Calculated properties

At the LAK on r2SCAN geometries level, an O atom (bonded to 2 Ga and 1 Zn; 1.70 Å from the defect) at interstitial H (charge +1; as a hydroxyl; nearest metals Ga at 2.6 Å, Ga at 2.6 Å, In at 2.7 Å, Zn at 2.8 Å and Ga at 2.8 Å) in amorphous In-Ga-Zn-O (In:Ga:Zn = 2:3:1) (remark: such values missed their lab check; a learned potential made the glass; includes a lasting rearrangement of the glass) shows a C_Q(¹⁷O) of 3.48 MHz.

At the r2SCAN+rVV10 level, a shorted capacitor of tetragonal (P4mm) BaTiO3 (001) on SrO-ended SrRuO3(001) and under Ag(001) (17 cation planes thick, ending in TiO2, cubic perovskite SrRuO3 and fcc Ag strained to fit the film, abrupt single-domain model, polarized away from the top interface, planes counted from the interface that the polarization points away from) (remark: not checked against measurements) shows a layer-averaged cation Bader charge (cation layer 13) of 2.28 e, a layer-averaged cation Bader charge (cation layer 14) of 1.56 e, a layer-averaged cation Bader charge (cation layer 15) of 2.29 e, a layer-averaged cation Bader charge (cation layer 16) of 1.56 e and a layer-averaged cation Bader charge (cation layer 17) of 2.28 e.

According to PBEsol ΔSCF on HSE06 geometries, a Hf atom (bonded to 6 O at 2.01 to 2.22 Å; 4.2 Å from the defect's centre; 1.5 Å into the amorphous HfO2 from the interface) at interstitial O (charge -2; 0.3 Å into the amorphous SiO2 from the interface) in a stack of a-HfO₂/a-SiO₂ stack (remark: atoms' shifts narrowly missed their lab check; one small model of the interface; includes a wider rearrangement of the stack; atoms move off their sites; the frozen core made Hf's shifts 21% too large in test molecules) has a XPS binding-energy shift of Hf 4f from the same atom's defect-free value of -0.25 eV, a ΔE_B^initial(Hf 4f) vs. the same atom without the defect of -0.28 eV and a contribution of final-state screening to the hafnium 4f XPS shift compared with the same atom without the defect of 0.03 eV.

At the LAK on r2SCAN geometries level, an O atom (bonded to 2 In and 1 Ga; 3.49 Å from the defect) at an O vacancy (charge 0; the missing O was bonded to 4 In; nearest metals In at 1.8 Å, In at 2.1 Å, In at 2.3 Å, In at 2.7 Å and Ga at 3.7 Å) in In-Ga-O in the amorphous phase (In:Ga at. ratio 2:1) (remark: such values missed their lab check; a learned potential made the glass) shows a C_Q(¹⁷O) of 3.11 MHz.

At the DFT (r2SCAN) level, C on Si's site next to C on Si's site in 3C-SiC [F-43m] (3C polytype, charge +2, Cs symmetry, local vibrational mode: the 2nd highest of 6) (remark: the structure may be metastable in r2SCAN; may lie within the host's longitudinal optical band) shows a harmonic isotopic shift Δν of the doubly labelled ¹³C₂ defect relative to the ¹²C₂ defect of -20.5 cm^-1.

According to DFT (r2SCAN), an O vacancy holding one H in amorphous In-La oxide (In:La = 5:1) (remark: a learned potential made the glass; not checked against measurements; the RPA puts such levels lower in energy; some of its traps are shallow in r2SCAN, and may ionise in a larger cell) has a standard deviation of the ε(+1/-1) transition level across defect sites of 0.34 eV and a std. dev. of ε(+1/-1) across sites, each charge state taken after any hop to lower energy of 0.24 eV.

According to rev-vdW-DF2//r2SCAN+rVV10, the etch step *InBr2 + Br2(g) → *InBr2-Br + Br (on 1 As), where Br is shared with In (Br2 splitting its Br-Br bond; once the site has reacted with 2 Br2) on bare InAs(110) (1.57 nm² cell) (remark: not checked against measurements; a higher saddle may lie on the way; a lower path may exist; the saddle covers only a later part of the step; the saddle may be that of another motion) has an energy barrier from the start of the reaction path of 0.11 eV and an E_TS − E_separated reactants of -1.12 eV.

At the r2SCAN + T-matrix and Boltzmann transport level, a S_O center in α-aluminium oxide (q = +4, S relaxed off-site to a vacancy–interstitial-like geometry, no electron–phonon scattering, isotropic average) (remark: this method missed its lab check on dopants that give free carriers; the defect's scattering is probably a little low) shows a lattice heat conductivity for 1 × 10¹⁷ defects per cubic centimetre at 300 K of 39.5 W/m-K, a κ_lat(300 K) at a defect concentration of 1×10¹⁸ cm⁻³ of 39.2 W/m-K, a phonon thermal conductivity at 300 K and a defect density of 1 × 10¹⁹ cm⁻³ of 36.5 W/m-K, a lattice contribution to the thermal conductivity at 300 K with 1 × 10²⁰ defects per cm³ of 24.3 W/m-K and a phonon thermal conductivity at 300 K and a defect density of 1 × 10²¹ cm⁻³ of 10.3 W/m-K.

At the DFT (r2SCAN) level, a freestanding 1.28 nm (100) film of orthorhombic nickel monosilicide [No. 62] (20-atomic-layer slab, Si-terminated on both sides, unrelaxed spacing of 0.87 Å to the subsurface Ni layer, ordered O adlayer of 5.4 atoms/nm² on the top surface) shows a separation of atomic planes 1 and 2 from the top after relaxation of 0.981 angstrom, a separation of atomic planes 2 and 3 from the top after relaxation of 0.052 angstrom and a separation of atomic planes 3 and 4 from the top after relaxation of 0.873 angstrom.

According to HSE06 ΔSCF on r2SCAN+rVV10 geometries, a C atom (in C2H6N; bonded to 3 H and N; one of 4 alike) of the adsorbed product of the step Hf(NMe2)3* → Hf(NMe2)2* + NMe2* (earlier: Hf(NMe2)4 dissociates at its bond to NMe2) on bare monoclinic HfO2(-111) (coverage 0.76 per nm²) (remark: not checked against measurements; the product may have lower forms) has a C 1s CLS referenced to C bonded to 3 H and N in free Hf(NMe2)4, average of 8 like atoms of -0.77 eV.

According to r2SCAN+rVV10//rev-vdW-DF2, decomposition of surface-bound BH₂OC(CH₃)(CHC(CH₃)(O)) to adsorbed acetylacetonate and adsorbed BH₂ on iridium (100) (acac: acetylacetonate) (remark: the same calculation in rev-vdW-DF2 missed its lab check; the barrier may be far too high, as the path may not begin at the reactant's lowest pose; a reactant or product has no intact minimum; further bonds break past the saddle) has an E_a,app (from the gas-phase reactant) of -1.53 eV.

According to HSE06 ΔSCF on r2SCAN geometries, As on Ga's site next to S on As's site in zinc-blende GaAs [F-43m] (charge +1, atom: As with 3 As at 2.48 to 2.49 Å and 1 S at 3.05 Å, part of the defect) (remark: such values missed their lab check; one k-point can split like atoms by about 0.3 eV) has an As 3d core-level shift relative to the perfect crystal of 1.18 eV.

At the rev-vdW-DF2 level, a lone Ag ad-atom directly on RuO₂(110), with no layer in between shows an adatom–O bond length (shortest) at the most stable site of 2.18 angstrom, a height above the topmost atom of the clean surface at the most stable adsorption site of 1.26 angstrom, a Bader charge q in the most favorable site of 0.41 e and an abs(μ_spin) on the adatom (Hirshfeld, lowest site) of 0.00 Bohr magnetons.

At the optB88-vdW//rev-vdW-DF2 level, the reaction AlH3(N(CH3)3)* → AlH3* + N(CH3)3* on Al-terminated γ-TiAl(110) precovered with 6.6 I per nm² (1.37 nm² of surface per periodic cell) (remark: the same calculation in rev-vdW-DF2 missed its lab check on clean surfaces' barriers; the layer rearranges into a higher form than its reference, and a lower one may exist; it may split as it lands; the surface itself rearranges; may include a further rebuilding of the surface; no saddle, and the path may rise further) shows a proposed-path barrier height above the adsorbed initial state of 1.02 eV.

According to DFT (r2SCAN), an In atom (bonded to 5 O; 2.84 Å from the defect) at an O vacancy holding two H (charge +2; as one H on metal and a hydroxyl; the missing O was bonded to 2 In and 2 Zn; nearest metals In at 2.1 Å, In at 2.1 Å, Zn at 2.2 Å, Zn at 2.5 Å and Ga at 3.4 Å) in amorphous InGaZnO₄ quenched at 3 K/ps (remark: not checked against measurements; a learned potential made the glass; without the cell's charged background, about 0.2 eV higher per unit of positive charge; with the core hole its sign may differ) has a ΔE_B(In 1s, initial state) with respect to the pristine-film In average of 0.44 eV and an In 1s binding energy shift in the initial-state approximation, relative to the same atom without the defect of 0.11 eV.

At the r2SCAN+rVV10 on rev-vdW-DF2 geometries level, an ordered monolayer of the alcohol C10H5F17O (R-OH → RO* + H*, R = 1H,1H,2H,2H-perfluorodecyl, H* on a surface anion) on unpassivated (110) face of rutile-structured TiO₂ (areal density 2.61 nm⁻², 1-molecule supercell) (remark: not checked against measurements; sensitive to the slab's thickness) shows an average reaction energy per adsorbate (uncoated surface and gas as reference, negative = favourable) of -2.07 eV.

At the r2SCAN ΔSCF level, the Ge_Si–Te_Si center in silicon (charge 0, atom: Te with 3 Si at 2.63 to 2.66 Å and 1 Ge at 2.76 Å, part of the defect) (remark: such values missed their lab check, which had only other elements; one k-point can split like atoms by about 0.3 eV; less sure, as charge may have moved towards the hole) shows a Te 3d core-level shift with respect to Te_Si in the +2 charge state of -1.29 eV and a final-state relaxation contribution to the Te 3d BE shift (reference: Te on the Si sublattice at charge +2) of -0.18 eV.

According to LDA on r2SCAN+rVV10 geometries, a shorted capacitor of polar (Pca21) HfO2 (001) between Mo(110) electrodes (8 cation planes thick, bcc Mo strained to fit the film, abrupt single-domain model, polarization counted from cubic fluorite, with 1 O added for each outermost cation at its top interface) (remark: not checked against measurements; an energy is sensitive to the k-mesh) has an areal energy difference ΔE/A (polarised up minus polarised down) of -0.35 J m⁻².

At the PBE0-D3(BJ) on r2SCAN+rVV10 geometries level, the reaction Si-Si + H2 → Si-H + H-Si of one molecule with one Si-Si bond in a-SiO_x with x = 1.75 (simulation cell: Si₄₀O₇₀) (representative site, bond length 2.35 Å, first shell of attacked Si: 3 O + 1 Si, first shell of leaving Si: 3 O + 1 Si at 105°, 112°, 116° to the bond) (remark: the glass is a bond-switching model) shows a calculated band gap at Γ of the host cell before the molecule is added of 6.75 eV, a calculated supercell band gap at Γ with the unreacted molecule nearby of 6.75 eV, a calculated transition-state band gap at Γ of 5.82 eV and a calculated Γ-point band gap of the product supercell of 6.74 eV.

According to DFT (r2SCAN), a Ga atom (bonded to 4 O; 3.37 Å from the defect) at an O vacancy (charge +2; the missing O was bonded to 2 Ga and 1 Zn; nearest metals Ga at 1.9 Å, Zn at 2.1 Å, Ga at 2.6 Å, Ga at 3.4 Å and Ga at 3.4 Å) in amorphous In-Ga-Zn oxide (In:Ga:Zn = 1:4:1) (remark: such values missed their lab check; a learned potential made the glass; includes a lasting rearrangement of the glass; the sign means little, as η is near 1) has a ⁷¹Ga NMR quadrupolar coupling parameter C_Q of 10.0 MHz and a quadrupole asymmetry parameter η of 0.91.

According to ωB97M-V/SMD//B3LYP-D4, the aqueous cleavage of the Si-O bond of SiF-O at a corner of the cube Si8O12, whose other corners bear H (a cluster model of SiO2) by HF2⁻ (3 further explicit waters, etchant at 1 mol/L, associative path) (remark: this method missed its lab check) has a G(reactant complex) − G(separated reactants) at 25 °C of 29.5 kJ mol⁻¹, a ΔG of TS1 for Si-F bond formation at 25 °C with respect to the separate reactants of 41.4 kJ mol⁻¹, a Gibbs energy change from the separated reactants to the first intermediate (adduct) at 25 °C of 25.2 kJ mol⁻¹, a ΔG(separated reactants → TS2) for Si–F bond formation with transfer of H at 25 °C of 41.8 kJ mol⁻¹, a G(INT2, adduct) − G(separated reactants) at 25 °C of 29.2 kJ mol⁻¹ and a ΔG(INT3, adduct) vs. separated reactants at 25 °C of 15.8 kJ mol⁻¹.

At the r2SCAN+rVV10 level, one Se atom + pristine 1L-WS₂ (1H phase, no substrate) (transition-state structure for through-plane transport) (remark: bonds of the sheet break open; new bonds form within the sheet) shows a distortion energy of the sheet of 8.85 eV and a total magnetic moment μ_tot (spin contribution) of 0.00 Bohr magnetons.

At the G0W0@ωB97X-D3(BJ)//ωB97X-D3(BJ) level, gaseous NbCl4(NCO) (name: tetrachloro(isocyanato)niobium) (remark: not checked against measurements) shows a binding energy of occupied level 7 counted down from the HOMO, degenerate levels counted once of 13.8 eV, a binding energy of occupied level 8 counted down from the HOMO, degenerate levels counted once of 14.2 eV, a binding energy of occupied level 9 counted down from the HOMO, degenerate levels counted once of 16.3 eV, a binding energy of occupied level 10 counted down from the HOMO, degenerate levels counted once of 17.2 eV, a binding energy of occupied level 11 counted down from the HOMO, degenerate levels counted once of 18.2 eV and a binding energy of occupied level 12 counted down from the HOMO, degenerate levels counted once of 25.0 eV.

At the HSE06 on r2SCAN geometries level, an O atom (bonded to 1 In, 1 Ga and 1 Zn; 3.98 Å from the defect) at an O vacancy holding one H (charge -1; as H on metal; the missing O was bonded to 1 In and 2 Zn; nearest metals Zn at 1.2 Å, In at 1.8 Å, Zn at 2.0 Å, Zn at 3.2 Å and Zn at 3.3 Å) in amorphous In-Ga-Zn-O (In:Ga:Zn = 2:1:3) (remark: such values missed their lab check; a learned potential made the glass; it may ionize in a larger cell; metals trap two of the electrons, and in HSE06 such forms are almost never as stable as charge +1) shows a C_Q(¹⁷O) of 5.29 MHz.